When an iridium-for-silicon substitution in 4H-SiC (4H polytype, charge -1, spin 1, on the hexagonal site of Si, about Cs symmetry, nucleus: Si with 4 C at 1.85 to 1.90 Å, 3.08 Å from the atom with the most spin, mean of 2 alike) is calculated with hybrid DFT (HSE06) (remark: the ground state is unsure; the isotropic part lacks core polarization), the eigenvalue of A(²⁹Si) closest to zero is -9.85 MHz, the middle principal silicon-29 HFC value by magnitude is -10.3 MHz and the ²⁹Si HF tensor principal value Aii (largest in magnitude) is -11.5 MHz.